rVV10 predicts that a neutral missing Se atom (site 1 of 4) in InGa3Se4 (Pmm2) (32-atom cell, from the pure elements) has a ΔE_f of 2.71 eV.

vdW-DF3-opt1 predicts that a neutral missing Pd atom (next to 3 Si) in Sr3Pd3Si (P-1) (28-atom cell, from the pure elements) (remark: doubtful: it includes the strain energy of another functional's geometry) has a ΔE_f of 2.01 eV.

DFT (LDA) predicts that a neutral missing Y atom in Y4Sn3 (I-43d) (28-atom cell, Y-rich) (remark: doubtful: it includes the strain energy of another functional's geometry) has a ΔE_f of 3.36 eV.

SOGGA11 predicts that a neutral Hg vacancy (site 3 of 3) in Cd3Hg3SeTe5 (Pmm2) (24-atom cell, from the pure elements) (remark: doubtful: it includes the strain energy of another functional's geometry) has a ΔE_f of 2.29 eV.

DFT (r2SCAN) gives a neutral missing Pd atom (next to 1 In, 7 Pd and 3 Sn) in Pd8InSn2 (Immm) (33-atom cell, from the pure elements) a ΔE_f of 1.19 eV.

hybrid DFT (HSE06) predicts that a neutral missing Br atom (4-fold site) in Rb2NaScBr6 (I4/m) (30-atom cell, from the pure elements) (remark: doubtful: it includes the strain energy of another functional's geometry) has a ΔE_f of 3.74 eV.

hybrid DFT (HSE06) predicts that a neutral O interstitial in Ir2ZnGa (P4/mmm) (32-atom cell, from the pure elements) (remark: doubtful: it includes the strain energy of another functional's geometry) has a ΔE_f of 2.20 eV.

PET-OMAD-S (machine-learned potential) predicts that a neutral Se-on-S antisite (site 7 of 7) in TaSn3S7Se (P3m1) (36-atom cell, from the pure elements) (remark: doubtful: it includes the strain energy of another functional's geometry) has a ΔE_f of 0.22 eV.

DFT (LDA) predicts that a neutral Ba vacancy (14-fold site) in Ba2AlSiP (P-1) (30-atom cell, from the pure elements) (remark: doubtful: it includes the strain energy of another functional's geometry) has a ΔE_f of 4.02 eV.

DFT (r2SCAN) gives a neutral missing Sn atom (site 1 of 2) in AuSn2Sb (R3m) (28-atom cell, from the pure elements) (remark: doubtful) a ΔE_f of 0.37 eV.

r²SCAN+D3(BJ) predicts that a neutral Se-on-Sn antisite in Hf2ZrSn2Se10 (P-3m1) (45-atom cell, from the pure elements) has a ΔE_f of 1.95 eV.

optB86b-vdW gives neutral interstitial Pt in Ir2Pt6GeSi7 (Pm) (32-atom cell, from the pure elements) (remark: doubtful: it includes the strain energy of another functional's geometry) a ΔE_f of 2.30 eV.

DFT (r2SCAN) gives a neutral Sr-on-Ir antisite in Sr2CeIrO6 (P2_1/c) (40-atom cell, from the pure elements) (remark: doubtful: it includes the strain energy of another functional's geometry) a ΔE_f of -2.32 eV.

DFT (r2SCAN) gives the neutral H interstitial in InGa2AlSb4 (I-42m) (32-atom cell, from the pure elements) a ΔE_f of 1.47 eV.

DFT-PBEsol predicts that a neutral P-on-In antisite (site 6 of 7) in In7P3AsSb3 (Cm) (42-atom cell, from the pure elements) has a ΔE_f of 2.03 eV.

DFT (r2SCAN) predicts that a neutral V vacancy in V6MnIn (Pm-3) (32-atom cell, from the pure elements) has a ΔE_f of 2.79 eV.